Mo2Pt2Se5Te3 (Pm); rev-vdW-DF2; N(E) within ~0.4 eV of E$_{F}$: 0.620 states/eV per atom
cubic NiPd$_{7}$ (Fm$\bar{3}$m, #225), spins ferromagnetic; mBEEF; N(E) within ~0.4 eV of E$_{F}$: 1.173 states/eV per atom; spin polarization P close to the Fermi level: -48.88 %; maximum local spin moment: 1.135 Bohr magnetons
hexagonal CrMoP$_{2}$ (P$\bar{6}$m2, #187), P-6m2 order with 6% unlike pairs; rev-vdW-DF2; N(E) within ~0.4 eV of E$_{F}$: 0.554 states/eV per atom
orthorhombic CoSiZr (Pnma, #62), -1.5% biaxial strain in the (100) plane; r²SCAN; N(E) within ~0.4 eV of E$_{F}$: 0.639 states/eV per atom; energy relative to the unstrained structure: 7.556 meV per atom; average in-plane stress (tensile positive): -5.645 GPa
monoclinic Pt$_{3}$Se$_{8}$Ta (C2/m, #12), at 8 GPa; HSE06+D3(BJ); N(E) within ~0.4 eV of E$_{F}$: 0.250 states/eV per atom
tetragonal CMoNNb (P4/mmm, #123); LDA; N(E) within ~0.4 eV of E$_{F}$: 0.580 states/eV per atom
tetragonal Mo$_{5}$NbTi$_{2}$ (P4/mmm, #123); SOGGA11; N(E) within ~0.4 eV of E$_{F}$: 0.971 states/eV per atom
In12C2P3N (P1); HSE06; N(E) within ~0.4 eV of E$_{F}$: 0.217 states/eV per atom
cubic AlCo$_{2}$Si (Fm$\bar{3}$m, #225), spins alternating (110) planes; HSEsol; N(E) within ~0.4 eV of E$_{F}$: 0.323 states/eV per atom; maximum local spin moment: 0.485 Bohr magnetons; energy relative to the ferromagnetically initialized state: 208.4 meV per Co atom
tetragonal PtRuTiZn (I$\bar{4}$m2, #119), on the lattice of TiCoPtZn; r²SCAN; N(E) within ~0.4 eV of E$_{F}$: 0.160 states/eV per atom
trigonal Ga$_{4}$GeSTe$_{6}$ (P$\bar{3}$m1, #164), on the lattice of GeIn4STe6; rev-vdW-DF2; N(E) within ~0.4 eV of E$_{F}$: 0.495 states/eV per atom
rhombohedral CuIn$_{5}$S$_{2}$Se$_{6}$ (R3m, #160), on the lattice of Sc5CuSe6S2; BLYP; N(E) within ~0.4 eV of E$_{F}$: 0.249 states/eV per atom
orthorhombic BiGeSe$_{2}$Y$_{4}$ (Imma, #74), Imma order with 62% unlike pairs; GAM; N(E) within ~0.4 eV of E$_{F}$: 0.304 states/eV per atom
trigonal PtS$_{6}$Se$_{2}$Ti$_{3}$ (P3m1, #156); rev-vdW-DF2; N(E) within ~0.4 eV of E$_{F}$: 0.330 states/eV per atom
tetragonal BaO$_{6}$SrTaZr (P4/nmm, #129), +2.25% shear strain between [001] and [110]; r2SCAN+SOC; N(E) within ~0.4 eV of E$_{F}$: 0.198 states/eV per atom
monoclinic NiPtTa (C2/m, #12), +2% biaxial strain in the (001) plane; optPBE-vdW; N(E) within ~0.4 eV of E$_{F}$: 0.537 states/eV per atom
CoNiV4Se8 (P-1); r²SCAN; N(E) within ~0.4 eV of E$_{F}$: 0.701 states/eV per atom
orthorhombic Bi$_{3}$La$_{4}$Te (Fmmm, #69); rVV10; N(E) within ~0.4 eV of E$_{F}$: 0.386 states/eV per atom
orthorhombic BiInSn (Pnma, #62), +0.5% biaxial strain in the (010) plane; revTPSS; N(E) within ~0.4 eV of E$_{F}$: 0.539 states/eV per atom
orthorhombic Pt$_{4}$Si$_{4}$TiZr$_{2}$ (Immm, #71), +2.4% uniaxial strain along [010]; HSE06; N(E) within ~0.4 eV of E$_{F}$: 0.198 states/eV per atom
monoclinic CoGe$_{8}$NiPd$_{2}$ (C2, #5); LDA; N(E) within ~0.4 eV of E$_{F}$: 0.368 states/eV per atom
lacunar spinel GaS$_{8}$V$_{4}$ (F$\bar{4}$3m, #216), -0.75% biaxial strain in the (001) plane; r²SCAN; N(E) within ~0.4 eV of E$_{F}$: 0.650 states/eV per atom; energy relative to the unstrained structure: 0.988 meV per atom; average in-plane stress (tensile positive): -1.190 GPa
trigonal SeSnTe (P$\bar{3}$m1, #164); HSE06+D3(BJ); N(E) within ~0.4 eV of E$_{F}$: 0.360 states/eV per atom
trigonal Hf$_{4}$Se$_{7}$Te (P3m1, #156); rVV10; N(E) within ~0.4 eV of E$_{F}$: 0.197 states/eV per atom